crystal  space group  system  theory  remark  result
monoclinic NbMoAs2  P21/m  -  PBEsol  -  density of states within about 0.4 eV of the Fermi level 0.566 states/eV per atom
rhombohedral SnPbZrRuO6  R3m  (1,1) superlattice  LDA  -  density of states within about 0.4 eV of the Fermi level 0.380 states/eV per atom; spin polarisation near the Fermi level -44.11 %; largest spin moment on one atom 1.281 μB
hexagonal Ta2NbN3  P-6  -  PBE  -  density of states within about 0.4 eV of the Fermi level 0.117 states/eV per atom
trigonal CoPtNi2Cu2  P3m1  (1,1) superlattice  PBE  -  density of states within about 0.4 eV of the Fermi level 1.039 states/eV per atom; spin polarisation near the Fermi level -55.24 %; largest spin moment on one atom 1.772 μB
hcp palladium  P63/mmc  -  PBE  -  density of states within about 0.4 eV of the Fermi level 1.792 states/eV per atom
tetragonal CoRh  P4/mmm  (3,3) superlattice  PBE  -  density of states within about 0.4 eV of the Fermi level 1.399 states/eV per atom; spin polarisation near the Fermi level -25.47 %; largest spin moment on one atom 1.726 μB
monoclinic Nb2MoWS2Se6  Pm  (2,2) superlattice  r²SCAN  -  density of states within about 0.4 eV of the Fermi level 0.406 states/eV per atom
In2GaSb3  P3m1  -  revPBE  -  density of states within about 0.4 eV of the Fermi level 0.045 states/eV per atom
GaSbAl2N2As2  P3m1  1 + 1 superlattice  PBEsol  -  density of states within about 0.4 eV of the Fermi level 0.137 states/eV per atom
hexagonal ordered HfBr1.5Cl1.5  P-62m  -  PBE+D3(BJ)  doubtful  density of states within about 0.4 eV of the Fermi level 0.287 states/eV per atom
rhombohedral NbW3  R-3m  -  LDA  -  density of states within about 0.4 eV of the Fermi level 0.415 states/eV per atom
hexagonal LiCuSb  P63mc  -  rSCAN  -  density of states within about 0.4 eV of the Fermi level 0.444 states/eV per atom
HfSTe  C2/m  -  r2SCAN+D3(BJ)  -  density of states within about 0.4 eV of the Fermi level 0.130 states/eV per atom
Ni2SnBi  P-6m2  3 + 3 superlattice  optB88-vdW  -  density of states within about 0.4 eV of the Fermi level 0.561 states/eV per atom
orthorhombic NiC (nickel monocarbide)  Cmcm  -  rSCAN  -  density of states within about 0.4 eV of the Fermi level 0.493 states/eV per atom
tetragonal Mo2Co3Pt3  P-4m2  -  r²SCAN  -  density of states within about 0.4 eV of the Fermi level 0.861 states/eV per atom; spin polarisation near the Fermi level 26.26 %; largest spin moment on one atom 1.781 μB
tetragonal CoCu  P4/mmm  (3,3) superlattice  PBE  -  density of states within about 0.4 eV of the Fermi level 0.869 states/eV per atom; spin polarisation near the Fermi level -61.29 %; largest spin moment on one atom 1.652 μB; Drude plasma energy (mean over directions) 6.280 eV; Drude plasma energy (in the basal plane) 6.393 eV; Drude plasma energy (along c) 6.049 eV
Mo  Im-3m  -  WC  -  density of states within about 0.4 eV of the Fermi level 0.652 states/eV per atom
TiMoSe4  P-6m2  -  r2SCAN+D3(BJ)  -  density of states within about 0.4 eV of the Fermi level 0.274 states/eV per atom
monoclinic CoPdNi2Ge2Si2  Pm  (1,1) superlattice  vdW-DF-C09  -  density of states within about 0.4 eV of the Fermi level 0.322 states/eV per atom
ScRu3C  Pm-3m  -  PBE  doubtful  density of states within about 0.4 eV of the Fermi level 0.693 states/eV per atom
tetragonal Li2MgAg  P4/mmm  (1,1) superlattice  PBE  -  density of states within about 0.4 eV of the Fermi level 0.350 states/eV per atom; shear modulus (Hill average) 14.81 GPa; Young's modulus (Hill average) 38.66 GPa; Poisson's ratio (Hill average) 0.306
Zr2CSe MAX phase  -  -  PBEsol  -  density of states within about 0.4 eV of the Fermi level 0.229 states/eV per atom
trigonal VWSi2C4  P3m1  (1,1) superlattice  revPBE  -  density of states within about 0.4 eV of the Fermi level 0.466 states/eV per atom